First-principles data

| Formula | System | Functional | Intrinsic atomic orbital charge on As [e] | Intrinsic atomic orbital charge on the acetate ligand [e] | Intrinsic atomic orbital charge on the oxo ligand [e] | Intrinsic atomic orbital charge on the hydroxide ligand [e] | Intrinsic atomic orbital charge on the most positive H [e] |
|---|---|---|---|---|---|---|---|
| aqueous [AsO(C2H3O2)(OH)]⁻ | trigonal pyramidal, singlet, ligand bound by 1 carboxyl O; ligand, in any protonation state: acetate | ωB97M-V/SMD//B3LYP-D4 with no outer waters | 1.27 | -0.64 | -1.12 | -0.50 | 0.382 |